Computed values

trigonal Sn2ZrHfS4Se4 (space group P3m1, no. 156), 1:1 superlattice by DFT-LDA (remark: doubtful: it includes the strain energy of another functional's geometry) => energy of formation -1.07 eV per atom
InBiPBr, sheet, two layers, turned 180°, Bi over P by DFT-LDA (remark: doubtful) => work function 5.43 eV
trigonal Mg2PbHgSe4 (space group P3m1, no. 156), 2:2 superlattice by PET-OMAD-S (machine-learned potential) => energy of formation -0.70 eV per atom
monoclinic FeMgS2O8 (space group C2/m, no. 12), 1:1 superlattice by HSE => largest spin moment on one atom 3.721 μB
orthorhombic Ni2Pd2CoMnFe2 (space group Pmmm, no. 47), 1:1 superlattice by GGA-PBEsol => volume 12.0 Å³ per atom
rhombohedral SnTiBiLiO6 (space group R3, no. 146), 1:1 superlattice by MACE-MPA-0 (machine-learned potential) => bulk modulus 110 GPa
L10 PdNi, 1:1 superlattice by revPBE => density of states within about 0.4 eV of the Fermi level 1.462 states/eV per atom, spin polarisation near the Fermi level -63.70 %, largest spin moment on one atom 0.792 μB
Ba2Sb (space group I4/mmm) by SCAN => density of states within about 0.4 eV of the Fermi level 0.530 states/eV per atom
perovskite TaKO3 by GGA-PBE => density 6.808 g/cm³, mean distance to the nearest neighbour 2.181 Å, lattice constant a 4.029 Å, mean distance from Ta to its 6 nearest neighbours 2.014 Å [measured: density = 7.013 g/cm³ (perovskite type, X-ray cell volume), a = 3.989 Å (perovskite)]
rhombohedral Zr3Hf3C2N2 (space group R32, no. 155), 1:1 superlattice by GGA-PBEsol => density 10.03 g/cm³, mean distance to the nearest neighbour 2.259 Å, lattice constant a 5.612 Å, lattice constant c 15.69 Å, mean distance from Zr to its 4 nearest neighbours 2.292 Å, mean distance from Hf to its 4 nearest neighbours 2.257 Å
hexagonal WS2 (space group P6_3/mmc, no. 194) by GW (G0W0 from LDA) => computed band gap 1.34 eV [measured: band gap = 1.32 eV (indirect, bulk)]
tetragonal SrS2 (space group I4/mmm, no. 139) by GLLB-SC => mean electron mass 0.96 electron masses